We ran r2SCAN on LiRhGe in Pnma and found that its density is 6.47 g cm⁻³, its atomisation energy per atom is 4.21 eV/atom and its D(EF) is 0.27 per eV per atom.

We ran r2SCAN on Ce2CoIn8 in P4/mmm and found that its density is 7.87 g cm⁻³, its signed distance to the hull of all other phases (positive above) is -9 meV/atom, its atomisation energy per atom is 3.31 eV/atom and its D(EF) is 0.51 per eV per atom.

We ran r2SCAN on Na6Ge2O7 in C2 and found that its magnetization M is 0.00 μB per atom.

We ran r2SCAN on LiHg in Fm-3m and found that its magnetization M is 0.00 μB per atom.